Computed values

Calculations on Al2Ga4Se3S3 (Cm) with r²SCAN+rVV10 (remark: doubtful) yield an effective mass of electrons of 0.45 m₀. With RPBE+D3, we obtain for Bi4S3Te3 (Cm) an effective mass of electrons of 0.27 m₀. With LDA, we obtain for Sn₂SbS₂I₃ (Cmc2₁) an effective mass of electrons of 0.24 m₀. With r²SCAN+D4, we obtain for a sheet of BiSbTe3 (Cm) (2 layers) an effective mass of electrons of 0.10 m₀. With revPBE+D3(BJ), we obtain for a sheet of GaInS₂ (R3m) (3-layer-thick film) an effective mass of electrons of 0.22 m₀. With r2SCAN, we obtain for InAlSc₄N₆ (C2/m) an effective mass of electrons of 0.43 m₀. With r2SCAN, we obtain for Ag2AlInW4O16 (P2) an effective mass of electrons of 3.19 m₀. With PBE+D3(BJ), we obtain for TiHfBr₅Cl₃ (P1) (remark: doubtful) an effective mass of electrons of 3.73 m₀. With LDA, we obtain for Bi₂Te₂S (R3m) an effective mass of electrons of 0.11 m₀. With rev-vdW-DF2, we obtain for Ir₂MnTiBr₁₂ (C2) (remark: doubtful) an effective mass of electrons of 2.68 m₀. With AM05, we obtain for ZnCdPbSn₂Se₅ (Cm) an effective mass of electrons of 0.16 m₀. With PBEsol, we obtain for KH₂P (P2₁/m) an effective mass of electrons of 0.36 m₀. With PBE, we obtain for NaLiTaNbS6 (R3) an effective mass of electrons of 0.61 m₀. Calculations on SiGe₃N₄O₂ (P1) with LDA yield an effective mass of electrons of 0.44 m₀. Calculations on K₃SO₂ (P3) with LDA yield an effective mass of electrons of 0.64 m₀. With WC, we obtain for ZnCd₂Te₃ (C2) an effective mass of electrons of 0.06 m₀.